* Pd2CaP4 (I4/mmm, tetragonal): hybrid DFT (HSE06) (remark: without LO-TO splitting) maximum zone-center phonon frequency (no LO-TO splitting) 563 cm-1
* Zn3TeS2 (I212121), +3% biaxial strain in the (001) plane: DFT (r2SCAN) (remark: without LO-TO splitting) maximum zone-center phonon frequency (no LO-TO splitting) 304 cm-1
* Co2ZrP2 (P-3m1, trigonal), at a pressure of 1.5 GPa: DFT (r2SCAN) (remark: without LO-TO splitting) maximum zone-center phonon frequency (no LO-TO splitting) 411 cm-1
* ZnIn2Se4 (zinc indium selenide) (P-42m, tetragonal), +2% isotropic strain within the (001) plane: DFT (LDA) (remark: without LO-TO splitting) maximum zone-center phonon frequency (no LO-TO splitting) 229 cm-1